With DFT-r2SCAN, we obtain for Ni₂CuGa₃ intermetallic [P3̄m1] (lattice fixed to that of Ni₂CuAl₃) a theoretical VBM–CBM gap of 0.00 eV.

With DFT-HSE06, we obtain for Ca4Bi2O [I4/mmm] (+3% shear strain between [100] and [001]) a theoretical VBM–CBM gap of 1.42 eV.

Calculations on KI2 [R-3m] with r2SCAN+D3(BJ)-ATM yield a theoretical VBM–CBM gap of 1.67 eV.

Calculations on AlHf₄N₂Te [P6̄m2] with DFT-PBEsol yield a theoretical VBM–CBM gap of 0.00 eV.

Calculations on ordered Sn₀.₁₂₅Ge₀.₆₂₅Si₀.₂₅ [Cmm2] with HISS+SOC yield a theoretical VBM–CBM gap of 0.71 eV.

Calculations on AuAgY₂Ca₂Te₆ [Amm2] ((001) biaxial strain, ε = +2%) with HSEsol yield a theoretical VBM–CBM gap of 1.38 eV.

With DFT-r2SCAN, we obtain for AlBNP [P3m1] (-3% uniaxial strain along [1-100], other dimensions held) a theoretical VBM–CBM gap of 1.20 eV.

Calculations on LaHSe₂ [P2₁/m] (lattice fixed to that of LaHS₂) with DFT-HSE06 yield a theoretical VBM–CBM gap of 2.42 eV.

With r2SCAN+D3(BJ)-ATM, we obtain for TiPtS₄ (titanium platinum sulfide) [P3̄m1] a theoretical VBM–CBM gap of 0.35 eV.

Calculations on LT-PtTiGe ((001) biaxial strain, ε = -1.6%) with PBEsol+DMFT yield a theoretical VBM–CBM gap of 0.81 eV.

Calculations on La₂YO₃ (lanthanum yttrium oxide) [P3̄m1] ((0001) biaxial strain, ε = +1.2%) with DFT-r2SCAN yield a theoretical VBM–CBM gap of 0.00 eV.

With DSH, we obtain for ordered SrBr₀.₇₅Cl₁.₂₅ [Pm] ([100], [010] shear strain component = +1.8%) a theoretical VBM–CBM gap of 8.04 eV.

With DFT-HSE06, we obtain for HfAg₂Cs₂Se₃S [P1] a theoretical VBM–CBM gap of 2.73 eV.

With r2SCAN+SOC, we obtain for SrZnSi [P63/mmc] a theoretical VBM–CBM gap of 0.00 eV.

With r2SCANh, we obtain for BaMg₃O₄ (barium magnesium oxide) [Pm3̄m] a theoretical VBM–CBM gap of 1.58 eV.

With AM05, we obtain for Pt₂CuZn intermetallic [P4/mmm] a theoretical VBM–CBM gap of 0.00 eV.